DFT results

At the r²SCAN level, monoclinic MgSbS2Cl (space group No. 12) shows a volume of 22.9 Å³ per atom. At the r²SCAN level, rhombohedral CdZn3O4 (space group No. 166) shows a formation energy of -1.43 eV per atom. At the GGA-PBEsol level, orthorhombic Cu2CdSiS4 (space group No. 31) (at 2.5 GPa) shows a calculated smallest direct gap of 1.186 eV. Experiment gives Cu2CdSiS4 (orthorhombic, Pmn21) at ambient pressure a band gap of 2.45 eV. At the r²SCAN+rVV10 level, VPtS3Te (space group P3m1) (on the lattice of SnPtS3Te) shows a lowest optical phonon at the zone centre (negative if imaginary) of -30.41 cm⁻¹. At the WC level, monoclinic Cd2La2CuAgP4 (space group No. 8) shows a calculated band gap of 0.26 eV. At the MS-PBEl level, CoAsS4 (space group C2/m) shows a hole mass (harmonic mean over directions) of 0.800 m_e. At the HISS+SOC level, In5Al3P4Sb4 (space group R3m) (on the lattice of In5Al3As4Sb4) shows a calculated band gap of 0.00 eV. At the LDA+U level, Co3IrSb4Te4 (space group R3) (remark: doubtful: the gap is so narrow that the bands may be inverted) shows an electron effective mass of 1.38 electron masses. According to HSE12s, L12-ordered CoPt3 (+3.6% shear strain between [110] and [001]) has a calculated band gap of 0.00 eV. According to r²SCAN0, beta-BeO (+0.5% uniaxial strain along [001]) has a calculated band gap of 10.32 eV. As measured, unstrained BeO (P63mc) has a band gap of 10.5 eV. According to PET-OMat-S (machine-learned potential), PtZnGa (space group P-62m) has a lowest optical phonon at the zone centre (negative if imaginary) of 72.83 cm⁻¹. According to r²SCAN, cubic CaYZn2 (space group No. 225) has an electron-phonon coupling constant λ of 0.509 and an electrons' mean free path at 300 K of 5.258 nm. At the GGA-PBEsol level, orthorhombic Hg2Cd2SeTe3 (space group No. 42) shows a shear modulus (Hill average) of 14.02 GPa, a Young's modulus (Hill average) of 37.99 GPa, a Poisson's ratio (Hill average) of 0.355, a longitudinal speed of sound in a polycrystal of 3.012 km/s, a transverse speed of sound in a polycrystal of 1.427 km/s and an elastic Debye temperature of 149.3 K. According to r²SCAN, MgHfSe3 (space group R-3) has a volume of 24.0 Å³ per atom. According to r²SCAN, 15R-ZnS (space group No. 160) (remark: doubtful: a label or description may not fit the structure that was computed) has a calculated band gap of 2.76 eV. Measurements on ZnS (sphalerite, F-43m) find a band gap of 3.7 eV (0 K). At the MACE-MPA-0 (machine-learned potential) level, rhombohedral Ca4ZnSe5 (space group No. 166) shows a formation energy of -1.68 eV per atom.